Zn2SnO4 (P4122) with H at 1.5×10²¹ cm⁻³ on 3.12% of O sites, q = 0 dopants repeated periodically, site bonded to 3 Zn and 1 Sn, r2SCAN lattice constants of the undoped host, site point group 1, spin-orbit omitted | HSE06 on r2SCAN geometries (remark: this method missed its lab check) | optical m* for n-type carriers: 0.535 m0 | bare free-carrier plasmon energy: 1.99 eV
cubic ZnS (F-43m) doped with Br on 6.25% of the S sites (1.6×10²¹ cm⁻³), periodically repeated neutral dopants, lattice constants fixed at the undoped r2SCAN values, no SOC | HSE06 on r2SCAN geometries (remark: this method missed its lab check; the sampled k-points may miss some valleys) | optical m* for n-type carriers: 0.454 m0 | bare free-carrier plasmon energy: 2.20 eV
Zn2SnO4 (P4122) with Sb at 1.5×10²¹ cm⁻³ on 12.5% of Sn sites, periodically repeated neutral dopants, lattice constants fixed at the undoped r2SCAN values, no SOC | LAK on r2SCAN geometries (remark: the same calculation in HSE06 missed its lab check) | optical m* for n-type carriers: 0.466 m0 | bare free-carrier plasmon energy: 2.14 eV
Zn2SnO4 (P4122) with Ce on 3.12% of the Zn sites (7.7×10²⁰ cm⁻³), periodic array of neutral dopants, site beside 4 O, at the undoped r2SCAN lattice, no spin-orbit coupling | r²SCAN (remark: the same calculation in HSE06 missed its lab check; the relaxation didn't fully converge) | optical m* for n-type carriers: 0.407 m0 | bare free-carrier plasmon energy: 1.62 eV
Zn2SnO4 (P4122) with Al on 12.5% of the Zn sites (3.1×10²¹ cm⁻³), periodic array of neutral dopants, site beside 6 O, at the undoped r2SCAN lattice, no spin-orbit coupling | TASK on r2SCAN geometries (remark: the same calculation in HSE06 missed its lab check) | optical m* for n-type carriers: 0.651 m0 | bare free-carrier plasmon energy: 2.56 eV